transition-state theory on HSE06-D3(BJ)//r²SCAN+rVV10 run on dried a-SiO2 with strained, exposed Si sites and 1.4 free OH/nm², reaction Ru(tmm)(CO)3 → Ru(tmm)(CO)2* + CO (Ru(tmm)(CO)3 = tricarbonyl(trimethylenemethane)ruthenium) at a full inhibitor layer of (dimethylamino)trimethylsilane (bound by SiMe3(NMe2) → SiC3H9* + C2H6N*; 0.7 per nm²), supercell area 1.45 nm², p_gas = 10 Pa (remark: not checked against measurements; one patch of a glass that a learned potential made; the slab has a lower form; with estimated vibrations) finished: log10 of the net rate per site in s⁻¹ at 150 °C, ignoring competing reactions = -11.7, log10 of the net rate per site in s⁻¹ at 250 °C, ignoring competing reactions = -9.7, log10 of the net rate per site in s⁻¹ at 350 °C, ignoring competing reactions = -8.3
transition-state theory on rev-vdW-DF2//r²SCAN+rVV10 run on a-HfO2 with an OH site density of 6.7 sites/nm², reaction [C8H17O3P]* + HfCl4 → Cl* + [C8H17O3P]HfCl3* at a full inhibitor layer of octylphosphonic acid (bound by OctPO3H2 + OH* → PC8H17O3* + H* + H2O; 5.0 per nm²), supercell area 1.19 nm², p_gas = 10 Pa (remark: not checked against measurements; one patch of a glass that a learned potential made; the product can fall back, so it assumes a further step that takes 1 s; the reference layer relaxed to a lower form; the top may be a constrained point on the way into the layer; with estimated vibrations) finished: log10 of the net rate per site in s⁻¹ at 150 °C, ignoring competing reactions = -26.3, log10 of the net rate per site in s⁻¹ at 250 °C, ignoring competing reactions = -24.0, log10 of the net rate per site in s⁻¹ at 350 °C, ignoring competing reactions = -22.4
transition-state theory on optB88-vdW//r²SCAN+rVV10 run on bare W(110) surface, reaction Mo(C6H6)2 → C12H11Mo* + H* (by C-H scission) at a full inhibitor layer of acetylacetone (enol) (bound by Hacac → C5H7O2* + ½ H2; 2.7 per nm²), supercell area 1.48 nm², p_gas = 10 Pa (remark: not checked against measurements; a structure isn't fully relaxed; an unconfirmed saddle; assumes that the H is carried off; the top may be a constrained point on the way into the layer; with estimated vibrations) finished: log10 of the net rate per site in s⁻¹ at 150 °C, ignoring competing reactions = -28.4, log10 of the net rate per site in s⁻¹ at 250 °C, ignoring competing reactions = -23.1, log10 of the net rate per site in s⁻¹ at 350 °C, ignoring competing reactions = -19.4
transition-state theory on r²SCAN+rVV10 run on clean TiN (100) facet, reaction Mo(cht)(CO)3 → Mo(cht)(CO)2* + CO* (and then CO leaves to the gas; Mo(cht)(CO)3 = tricarbonyl(cycloheptatriene)molybdenum) at a full inhibitor layer of bis(dimethylamino)dimethylsilane (bound by SiMe2(NMe2)2 → SiC4H12N* + C2H6N*; 1.1 per nm²), less one molecule per cell,, supercell area 1.78 nm², p_gas = 10 Pa (remark: not checked against measurements; a spectator ligand has slipped on or left its metal; with estimated vibrations) finished: log10 of the net rate per site in s⁻¹ at 150 °C, ignoring competing reactions = 4.0, log10 of the net rate per site in s⁻¹ at 250 °C, ignoring competing reactions = 4.1, log10 of the net rate per site in s⁻¹ at 350 °C, ignoring competing reactions = 4.1
transition-state theory on optB88-vdW//r²SCAN+rVV10 run on bare Ru(0001) surface, reaction Hf(NMe2)4 → C8H23HfN4* + H* (by C-H scission; Hf(NMe2)4 = tetrakis(dimethylamido)hafnium) at a full inhibitor layer of p-toluidine (bound by toluidine → C7H8N* + ½ H2; 1.9 per nm²), less one molecule per cell,, supercell area 1.57 nm², p_gas = 10 Pa (remark: not checked against measurements; with estimated vibrations) finished: log10 of the net rate per site in s⁻¹ at 150 °C, ignoring competing reactions = 4.1, log10 of the net rate per site in s⁻¹ at 250 °C, ignoring competing reactions = 4.1, log10 of the net rate per site in s⁻¹ at 350 °C, ignoring competing reactions = 4.0
transition-state theory on optB88-vdW//r²SCAN+rVV10 run on bare Cu(111) surface, reaction Ru(PhEt)(Et-chd) → Ru(PhEt)* + Et-chd* (Ru(PhEt)(Et-chd) = (1-ethyl-1,4-cyclohexadiene)(ethylbenzene)ruthenium) at a full inhibitor layer of 3-hexyne (bound by hexyne → C6H9* + ½ H2; 2.7 per nm²), supercell area 1.48 nm², p_gas = 10 Pa (remark: not checked against measurements; a surface atom is drawn up, over an unknown barrier; from a constrained structure, not a true saddle; the final products' energy is unknown; with estimated vibrations) finished: log10 of the net rate per site in s⁻¹ at 150 °C, ignoring competing reactions = -30.3, log10 of the net rate per site in s⁻¹ at 250 °C, ignoring competing reactions = -24.4, log10 of the net rate per site in s⁻¹ at 350 °C, ignoring competing reactions = -20.4